We ran DFT (r2SCAN) on CuIn [Pm-3m] and found that its electronic density of states near the Fermi level (within about 0.2 eV) is 0.378 states/eV per atom and its total energy with respect to the P4/mmm structure is 8.83 meV atom⁻¹.